3C-SiC:OV⁰ at ε = (+1.5, +1.5, +1)%
functional: VASP (PBE, k-mesh)
zero-phonon line: 0.9543 eV
Huang-Rhys factor S: 0.999
Stark dipole along z: -1.27 D

OV⁰ in 3C-SiC with back C
functional: VASP (PBE, k-mesh)
zero-phonon line: 0.9918 eV
Huang-Rhys factor S: 1.76
Stark dipole along z: -0.387 D